{"formula": "HfZrO4", "sg": "Pc", "case": "interstitial O next to interstitial O, polar orthorhombic phase, Hf and Zr in alternate (001) planes, charge +1, spin 1/2, about C1 symmetry, nucleus: Zr with 7 O at 2.04 to 2.25 Å, 2.18 Å from the atom with the most spin", "xc": "r2SCAN on HSE06 geometries", "remark": "this charge is never the stable one", "⁹¹Zr quadrupole coupling constant C_Q [MHz]": -30.0, "Voronoi spin population of the atom [electrons]": -0.003}
{"formula": "amorphous In-Ga-Zn-O (In:Ga:Zn = 5:1:3)", "case": "O atom (bonded to 2 In and 2 Zn; 3.28 Å from the defect) at interstitial H (charge -1; as a hydroxyl; nearest metals Zn at 2.5 Å, Zn at 2.6 Å, Zn at 2.6 Å, In at 2.9 Å and In at 2.9 Å)", "xc": "DFT-r2SCAN", "remark": "such values missed their lab check; a learned potential made the glass; metals trap two of the electrons, and in HSE06 such forms are almost never as stable as charge +1; includes a lasting rearrangement of the glass; the sign means little, as η is near 1", "nuclear quadrupole coupling constant C_Q of ¹⁷O [MHz]": -1.84, "asymmetry parameter η of the electric field gradient tensor": 1}
{"formula": "isolated neutral Cl–Cr diatomic system", "case": "in the lowest electronic state located", "xc": "scalar-relativistic r2SCAN", "energy of the HOMO with the atoms 0.2 Å apart [eV]": -5.64, "energy of the HOMO with the atoms 0.25 Å apart [eV]": -4.08, "energy of the HOMO with the atoms 0.3 Å apart [eV]": -3.57, "energy of the HOMO with the atoms 0.35 Å apart [eV]": -3.93, "energy of the HOMO with the atoms 0.4 Å apart [eV]": -4.50, "energy of the HOMO with the atoms 0.45 Å apart [eV]": -3.22}
{"formula": "TiSi₂(111) surface", "sg": "Fddd", "case": "outer planes as cut: Si/Si/Si/Si at depths of 0.0/0.9/1.2/2.2 Å, axes: 4.8 × 8.3 × 8.5 Å", "measured": "TiSi2 (Fddd): work function 4.1 eV", "xc": "rev-vdW-DF2", "remark": "not checked against measurements", "electron work function [eV]": 4.66}
{"formula": "diamond cubic Si", "sg": "Fd-3m", "case": "interstitial Ca, net spin 1 μB at charge +1 and 2 μB at charge 0", "xc": "DD-r2SCAN", "remark": "the spin is unsure; depends on the cell's size; from an extrapolated curve; such barriers missed their lab check, and real ones can be far lower", "height of the crossing point above the initial-state minimum in the configuration coordinate diagram, electron capture at q = +1 [eV]": 0.11}
{"formula": "alpha-Al₂O₃", "sg": "R3̄c", "case": "In at the Al position (In_{Al}), charge -1, spin 1/2, about C3 symmetry, nucleus: O with 4 Al at 1.85 to 1.99 Å, 3.15 Å from the atom with the most spin, mean of 3 alike", "xc": "r2SCAN on HSE06 geometries", "remark": "this charge is never the stable one; in a test radical the isotropic part was over 25% off the all-electron value", "¹⁷O isotropic hyperfine coupling constant [MHz]": -8.78, "¹⁷O dipolar hyperfine coupling T (A∥ = a_iso + 2T) [MHz]": -0.55}
{"formula": "aqueous-phase Si–O bond scission in the SiO₂ cluster model Si(OH)₃-OSiH₃ by HF in the presence of HCl", "case": "microsolvated by 3 additional H2O, c(preassociated etchant) = 1 mol/L, associative path", "xc": "PBE0-D3(BJ)/SMD//B3LYP-D4", "remark": "this method missed its lab check; in ωB97M-V/SMD it lies below a neighboring minimum, so is no barrier from that side", "Gibbs free energy change from the isolated reactants to transition state 3 (silicon–oxygen bond scission) at 25 °C [kJ/mol]": 37.5}
{"formula": "Si-substituted wurtzite AlN (cation-site fraction 6.25%) with compensating cation vacancies (cation-site fraction 2.08%)", "case": "(0001)-oriented film at 0% biaxial strain, single Al₄₄Si₃N₄₈ special quasirandom structure", "xc": "HSE06 on r2SCAN+rVV10 geometries", "remark": "this method missed its lab check", "calculated bandgap energy (counting any defect levels) [eV]": 4.02}
{"formula": "pristine RuAl(110)", "case": "N atom (bonded to 2 C and Hf, and to Ru of the surface; one of 2 alike) of intact adsorbed HfCp(NMe2)3, coverage 1.00 × 10¹⁴ cm⁻²", "xc": "RPBE ΔSCF on r2SCAN+rVV10 geometries", "remark": "its lab check passed, but had no case like this; partly dissociated, with a bond stretched by over 18%; at best metastable, as a reacted form is lower", "N 1s core-level binding energy (CLBE, Fermi-level reference, aligned to one measured peak) [eV]": 398.57}
{"formula": "SiF4 adsorbed on bare monoclinic ZrO2(-111)", "case": "coverage 0.75 per nm², intact", "xc": "r2SCAN+rVV10", "remark": "at best metastable, as a reacted form is lower in r2SCAN+rVV10", "shortest bond from adsorbate F to surface Zr [Å]": 2.22, "shortest bond from adsorbate Si to surface O [Å]": 1.64, "largest Δd(Si-F) on adsorption [Å]": 0.239}
{"formula": "clean Ru(0001) surface", "case": "reaction Ru(EtCp)(dmpd) → C14H19Ru* + H* (by C-H scission; Ru(EtCp)(dmpd) = (2,4-dimethylpentadienyl)(ethylcyclopentadienyl)ruthenium) at a full inhibitor layer of trimethoxy(propyl)silane (bound by Si(nPr)(OMe)3 → SiC6H15O3* + ½ H2; 1.9 per nm²), supercell area of 1.57 nm²", "xc": "rev-vdW-DF2//r2SCAN+rVV10", "remark": "not checked against measurements; a product has no bond to the surface, and might desorb", "energy of the adsorbed products relative to the separated reactants [eV]": 0.76}
{"formula": "CH₂CHCHCH₂ on the (211) surface of rhodium", "xc": "r2SCAN+rVV10//rev-vdW-DF2", "remark": "the same calculation in rev-vdW-DF2 missed its lab check on binding energies; the slab's lower magnetic state isn't used", "harmonic ΔG_ads at 200 °C, 10 Pa [eV]": -1.98, "harmonic ΔG_ads at 300 °C, 10 Pa [eV]": -1.71, "harmonic ΔG_ads at 400 °C, 10 Pa [eV]": -1.44}
{"formula": "interstitial S inside the layer in free-standing monolayer 2H-MoS2", "xc": "rev-vdW-DF2", "remark": "the same atoms are lower as another defect; such values missed their lab check", "(2+/1+) charge transition level above the VBM [eV]": -0.23, "(2+/1+) charge transition level below the CBM [eV]": 1.96, "vacuum-aligned ε(+2/+1) [eV]": -6.39, "(1+/0) charge transition level above the VBM [eV]": 0.30, "(1+/0) charge transition level below the CBM [eV]": 1.43, "vacuum-aligned ε(+1/0) [eV]": -5.86}
{"formula": "Ti(NH)I₄ on the mixed nitrogen/titanium-terminated TiN (100) surface", "xc": "optB88-vdW//rev-vdW-DF2", "remark": "the same calculation in rev-vdW-DF2 missed its lab check", "E_form using solid Ti and HI, NH₃ and H₂ gases as references [eV]": -8.63}
{"formula": "gas-phase reaction AlEt3(CO) → AlEt3 + CO", "xc": "a collision-limit estimate on ωB97M(2)//PBE0-D3(BJ)", "remark": "not checked against measurements; at the collision or kT/h limit", "upper limit of log10 k∞ (k∞ in s⁻¹) at 200 °C": 13.0}
{"formula": "anatase phase of TiO₂", "case": "(001)-oriented film under +0.5% biaxial strain, space group I41/amd, axes of the ideal anatase cell with a ≤ b", "xc": "DFT-PBEsol", "remark": "the same calculation in r2SCAN+rVV10 missed its lab check; r2SCAN+rVV10 missed a lab check of how strain shifts anatase's soft mode", "frequency of the soft mode polarized along a [cm-1]": 214, "soft TO mode frequency for E ∥ b [cm-1]": 214, "ω_soft (E ∥ c) [cm-1]": 330, "soft-mode fraction of the ionic dielectric constant along a": 0.86, "soft-mode dielectric strength normalised to the sum over all polar phonons (E ∥ b)": 0.86, "soft-mode fraction of the ionic dielectric constant along c": 1}
{"formula": "atomically smooth, adsorbate-free Si-terminated RhSi(001) with the MnP structure", "case": "terminated with the top layer 0.93 Å above the next ((Rh)) layer, (1×1) surface cell", "xc": "LAK + Boltzmann transport", "remark": "the same calculation in r2SCAN missed its lab check on pure metals", "1 - p (0 for a specular surface)": 0.253, "direction-averaged (ρ − ρ_bulk)·d per surface of a thick film [μΩ cm nm]": 36.01, "surface-scattering contribution to the resistivity–thickness product per surface, thick-film limit, current along [010] [μΩ cm nm]": 4.15, "surface-scattering contribution to the resistivity–thickness product per surface, thick-film limit, current along [100] [μΩ cm nm]": 67.88, "unrelaxed 1 − p, with p the Fuchs specularity parameter (0 for specular reflection)": 0.323, "slope of film resistivity versus inverse thickness per surface, thick-film limit, if surface scattering were fully diffuse [μΩ cm nm]": 142.39}
{"formula": "the reaction CH3NCHC(CH2)O* → CH3NCC(CH2)O* + H* on Ni-terminated δ-Ni2Si(100) (axes b < a < c)", "xc": "RPBE//rev-vdW-DF2", "remark": "not checked against measurements", "ΔE_rxn (species adsorbed separately) [eV]": 0.72}
{"formula": "Ge", "case": "interstitial Mo atom (Moᵢ)", "xc": "DFT-r2SCAN", "net atomic charge of Mo from Bader analysis, defect charge state +1 [e]": 0.46}
{"formula": "gas-phase reaction SiMe3Br → SiMe2Br + Me", "xc": "ωB97M-V//PBE0-D3(BJ)", "BDE_298 [kJ/mol]": 394.1, "Gibbs free energy of reaction at 298 K and 1 bar [kJ/mol]": 342, "Gibbs free energy of reaction at 500 K and 1 bar [kJ/mol]": 307, "Gibbs free energy of reaction at 700 K and 1 bar [kJ/mol]": 272}
{"formula": "gaseous SnFI", "case": "name: fluoroiodotin", "xc": "ωB97M-V//ωB97X-D3(BJ)", "cation energy change on optimisation from the neutral molecule's geometry [eV]": -0.38, "ΔE_relax (anion, neutral geometry → anion geometry) [eV]": -0.22}
{"formula": "aqueous [HfCl(OH)2(H2O)4]⁺", "case": "pentagonal bipyramidal, singlet", "xc": "B3LYP-D4/C-PCM with 12 explicit outer waters", "average hafnium–chlorine bond length [Å]": 2.541, "mean hafnium–oxygen distance for coordinated OH⁻ [Å]": 2.053, "⟨r(Hf–OH2)⟩ [Å]": 2.259, "hydrogen-bond number N_HB (donor: solute, acceptor: outer waters)": 10, "H-bond count with outer waters (solute as acceptor)": 3}
{"formula": "an isolated pair of neutral S and As atoms", "case": "lowest electronic state found, spin-unrestricted", "xc": "scalar-relativistic r2SCAN", "net unpaired electron count at an internuclear distance of 1.8 Å": 1, "net unpaired electron count at an internuclear distance of 2 Å": 1}
{"formula": "isolated neutral H–Au diatomic system", "case": "lowest state found, referenced to the free atoms", "xc": "scalar-relativistic CCSD(T)", "remark": "not checked against measurements", "interaction energy at a separation of 1.3 Å [eV]": -2.572}
{"formula": "monoclinic HfO₂(1̄11) hydroxylated to 2.3 bridged and 2.3 terminal OH groups/nm²", "case": "Hf atom (bonded to 3 N and 5 C) of intact adsorbed HfCp(NMe2)3, coverage 0.76 × 10¹⁴ cm⁻²", "xc": "r2SCAN ΔSCF on r2SCAN+rVV10 geometries", "remark": "not checked against measurements; less sure for a transition metal in a compound", "ΔBE(Hf 4f7/2) relative to Hf bonded to 3 N and 5 C in HfCp(NMe2)3(g) [eV]": 0.78, "initial-state part of the Hf 4f7/2 shift (relative to Hf bonded to 3 N and 5 C in gaseous HfCp(NMe2)3) [eV]": 1.65, "final-state (screening) part of the Hf 4f7/2 shift (relative to Hf bonded to 3 N and 5 C in gaseous HfCp(NMe2)3) [eV]": -0.87}
{"formula": "Cr-substituted wurtzite AlN (33.3% cation-site substitution)", "case": "zero pressure, single Al₃₂Cr₁₆N₄₈ SQS realization, lowest switching path found with all atoms free to move independently, 48 f.u.", "xc": "r2SCAN+rVV10", "remark": "the saddle is unconfirmed; an electronic state is unsure", "transition-state volume per cation [Å3]": 21.50, "c/a ratio at the transition state": 1.508}
{"formula": "bare W(110) versus amorphous HfO2 with 6.7 OH per nm²", "case": "initial uptake of tetrakis(dimethylamido)hafnium after the inhibitor 1,3-dimethylimidazol-2-ylidene (100 Pa; a full layer wherever it stays), precursor at 10 Pa", "xc": "transition-state theory on r2SCAN+rVV10 (no better than guessing on published processes)", "remark": "this method missed its lab check on sticking probabilities; first steps on ideal surfaces, not a film's selectivity; one patch of a glass that a learned potential made; this approach missed its lab check on selectivity; uptake on W(110) is rough", "log10(R_W(110)/R_HfO₂) for uptake at 150 °C": -20.1, "log10(R_W(110)/R_HfO₂) for uptake at 250 °C": -18.3, "log10(R_W(110)/R_HfO₂) for uptake at 350 °C": -17.0}
{"formula": "bare Co(0001)", "case": "reaction [C5H14NSi]* + Ru(EtCp)2 → EtCp* + [C5H14NSi]Ru(EtCp)* (Ru(EtCp)2 = bis(ethylcyclopentadienyl)ruthenium) at a full inhibitor layer of (dimethylamino)trimethylsilane (bound by SiMe3(NMe2) → SiC5H14N* + ½ H2; 2.0 per nm²), 1.47 nm² cell, gas at 10 Pa", "xc": "transition-state theory on optB88-vdW//r2SCAN+rVV10", "remark": "not checked against measurements; a structure isn't fully relaxed; from a constrained structure, not a true saddle; the final products' energy is unknown; with estimated vibrations", "base-10 logarithm of the per-site net rate in s⁻¹ at 150 °C, assuming no competing reactions": -21.9, "base-10 logarithm of the per-site net rate in s⁻¹ at 250 °C, assuming no competing reactions": -18.0, "base-10 logarithm of the per-site net rate in s⁻¹ at 350 °C, assuming no competing reactions": -15.3}
{"formula": "gaseous tBuSH", "case": "name: tert-butanethiol", "xc": "binary-encounter-Bethe (BEB) theory on Hartree-Fock orbitals with an ωB97M-V threshold", "remark": "not checked against measurements", "10 eV total electron ionisation (EI) cross-section [Å²]": 0.207, "12 eV total electron ionisation (EI) cross-section [Å²]": 0.669, "15 eV total electron ionisation (EI) cross-section [Å²]": 1.92, "20 eV total electron ionisation (EI) cross-section [Å²]": 5.16, "30 eV total electron ionisation (EI) cross-section [Å²]": 9.91, "50 eV total electron ionisation (EI) cross-section [Å²]": 13.8}
{"formula": "Os⁺ + O + 2e⁻ channel of gas-phase OsO electron ionization", "xc": "PBE0-D3(BJ)//ωB97X-D3(BJ)", "remark": "not checked against measurements; a ground state's spin is unsure; lacks the spin-orbit correction", "0 K thermochemical threshold energy [eV]": 13.17}
{"formula": "OH-terminated amorphous InGaZnO₄ (6.9 OH nm⁻²)", "case": "Cl atom (in Cl2HOZr; bonded to Zr; accepting an H bond from O; one of 2 alike) of the adsorbed product of the step O-ZrCl3* + H2O → O-ZrCl2(OH)* + HCl (earlier: ZrCl4 binds at O-H and loses Cl as HCl), coverage 0.86 × 10¹⁴ cm⁻²", "xc": "r2SCAN ΔSCF on r2SCAN+rVV10 geometries", "remark": "not checked against measurements; one small patch, and a learned potential made the glass; the surface is metastable, as it has a lower form; the product may have lower forms", "Cl 2p3/2 binding energy shift relative to Cl bonded to Zr in gas-phase ZrCl₄ [eV]": -3.10, "ΔBE_initial(Cl 2p3/2) vs. Cl bonded to Zr in ZrCl₄(g) [eV]": -2.16, "core-hole screening part of the Cl 2p3/2 CLS relative to Cl bonded to Zr in an isolated ZrCl₄ molecule [eV]": -0.94}
{"formula": "the bcc W(001) / 4 atomic planes of rock-salt TiN(001) / bcc W(001) junction", "case": "listed from the bottom up, strained by up to 2.9%, close-packed rows parallel", "xc": "DFT-r2SCAN", "remark": "this method missed its lab check; an idealized interface; it has moments that may be an artifact", "interfacial adhesion energy of the top W on TiN [J/m^2]": 5.49}